{"formula": "monoclinic CuMnO2", "xc": "r²SCAN+U", "crystallographic density Dx [g/cc]": 5.39, "decomposition energy ΔEd (compound minus competing phases) [meV/atom]": -27, "experiment": "density = 5.3 g/cm³ (crednerite)"}